Simulation summary

With DFT (PBE), we obtain for Ti2MoRu (P2/m) a mean distance from the Ru site to its 14 nearest neighbours of 2.889 Å.